Relaxed structures from a DFT study of these cases:
- solid Zn(tmeda)(C4H9)2 (C4H9 has SMILES C[CH-]CC); molecular crystal
- gaseous Zn(tmeda)(C4H9)2 (C4H9 has SMILES C[CH-]CC)

They can include metastable forms, forms that only their symmetry keeps from distorting, and reference structures, such as a clean host or a free molecule. Many lattices were held, and may come from another functional.

The crystal (ZnC14H34N2), relaxed in rev-vdW-DF2 with the lattice free:
{"group": "C2/c", "cell": {"a": 16.717, "b": 9.069, "c": 12.958, "beta": 123.72}, "sites": [["C", "8f", 0.0051, 0.2109, 0.604], ["C", "8f", 0.0451, 0.1868, 0.3154], ["C", "8f", 0.0816, 0.3064, 0.9891], ["C", "8f", 0.0986, 0.2936, 0.6449], ["C", "8f", 0.1223, 0.4181, 0.7375], ["C", "8f", 0.1586, 0.0796, 0.2754], ["C", "8f", 0.1777, 0.0381, 0.4703], ["H", "8f", 0.0031, 0.1096, 0.5542], ["H", "8f", 0.0258, 0.1816, 0.3841], ["H", "8f", 0.061, 0.4943, 0.7022], ["H", "8f", 0.079, 0.338, 0.07], ["H", "8f", 0.0841, 0.4108, 0.9471], ["H", "8f", 0.085, 0.2919, 0.3323], ["H", "8f", 0.0944, 0.3415, 0.5628], ["H", "8f", 0.1078, 0.0853, 0.1742], ["H", "8f", 0.1384, 0.373, 0.8261], ["H", "8f", 0.1402, 0.0195, 0.517], ["H", "8f", 0.1512, 0.2507, 0.0261], ["H", "8f", 0.16, 0.216, 0.687], ["H", "8f", 0.1846, 0.4841, 0.7567], ["H", "8f", 0.2026, 0.1818, 0.3078], ["H", "8f", 0.2068, 0.0149, 0.7975], ["H", "8f", 0.2228, 0.0584, 0.9851], ["H", "8f", 0.2256, 0.1354, 0.5132], ["N", "8f", 0.1074, 0.0593, 0.3369], ["Zn", "4e", 0, 0.1435, 0.75]]}

A free molecule (14 C, 34 H, 2 N and 1 Zn atoms), relaxed in rev-vdW-DF2:
51
pbc="F F F"
H 3.561 -1.39 -2.511
H 1.975 -1.676 -1.75
H 3.44 -1.607 -0.752
H 0.839 -3.028 3.323
H 1.291 -1.603 2.353
H 1.373 -3.226 1.641
H 2.368 0.934 1.972
H 3.811 1.129 0.949
H 3.113 -0.48 1.223
H 0.63 -3.277 -0.532
H -0.61 -2.699 -1.648
H -1.016 -3.934 -0.433
H 2.237 0.738 -2.356
H 3.744 0.833 -1.445
H -1.198 -1.782 2.548
H -1.157 -3.43 1.922
H 0.635 2.735 1.53
H 0.245 1.68 2.915
H -0.736 3.151 2.617
H -2.727 0.214 1.49
H -2.782 1.676 2.538
H -1.659 0.324 2.9
H -1.13 -0.791 -3.078
H -2.426 -0.938 -1.861
H -2.61 0.209 -3.235
H 0.114 2.409 -1.972
H -1.132 2.254 -3.26
H 0.24 1.101 -3.162
H -0.829 2.995 -0.181
H -2.413 3.035 0.623
H -2.96 0.809 -0.519
H -2.822 2.22 -1.589
H 1.744 1.839 -0.286
H -1.895 -1.687 0.258
C 2.942 -1.161 -1.628
C 0.787 -2.583 2.316
C 2.853 0.577 1.049
C -0.436 -3.003 -0.603
C 2.743 0.348 -1.456
C -0.661 -2.438 1.84
C -0.186 2.318 2.13
C -2.119 0.904 2.09
C -1.89 -0.234 -2.513
C -0.467 1.693 -2.567
C -1.635 2.354 0.209
C -2.243 1.54 -0.925
C 1.964 0.754 -0.193
C -0.816 -1.906 0.405
N -1.065 1.515 1.274
N -1.238 0.797 -1.699
Zn 0.21 -0.211 0.039
